Calculated properties

At the r2SCAN meta-GGA level, Sr$_2$ZnAl$_3$(010) surface [Cm] (4.7 Å film) shows a mean distance to the nearest neighbour of 2.844 Å, a distance between the film's outermost nuclei of 3.064 Å and a shortest distance between two atoms of 2.578 Å.
At the r2SCAN meta-GGA level, ZrIn$_3$(100) surface [I4/mmm] (6.3 Å film) shows a mean distance to the nearest neighbour of 3.017 Å, a distance between the film's outermost nuclei of 4.386 Å and a shortest distance between two atoms of 2.929 Å.
According to r2SCAN meta-GGA, ordered Hf$_2$Sn$_{0.5}$Ge$_{0.5}$(101) surface [P4/mcc] (6.3 Å film) has a mean distance to the nearest neighbour of 2.766 Å, a distance between the film's outermost nuclei of 5.118 Å and a shortest distance between two atoms of 2.671 Å.
According to DFT (PBEsol), Nb$_2$MoCo(110) surface [P4/mmm] (4.5 Å film) has a mean distance to the nearest neighbour of 2.456 Å, a distance between the film's outermost nuclei of 2.143 Å and a shortest distance between two atoms of 2.415 Å.